First-principles data

The (11-20) surface of MnNiSeTe in P3m1 (3.9 Å film) was studied in DFT-r2SCAN (remark: doubtful), where its workfunction equals 5.0 eV.